| compound | space group | case | method | calculated bandgap energy [eV] |
|---|---|---|---|---|
| orthorhombic GaB$_3$N$_2$As$_2$ | Imm2 | - | HSE06+D3(BJ) | 1.1 |
| L12 CrPt3 | Pm-3m | +1.5% biaxial strain in the (110) plane | PBEsol+DMFT | 0.0 |